First-principles data

| Compound | Symmetry | System | Functional | Remark | Shortest F-Ta interatomic distance [Å] | Shortest F-Ti interatomic distance [Å] | Shortest F-N interatomic distance [Å] | d(F–V_N) with the vacancy at the nearest ideal N site [Å] |
|---|---|---|---|---|---|---|---|---|
| TaTiN2 | No. 141 | F bound to the N vacancy, F, neighbours: 3×Ta, 3×Ti, 12×N | r²SCAN | the real crystal is probably full of vacancies, unlike this ideal one | 2.40 | 2.42 | 2.95 | 0.04 |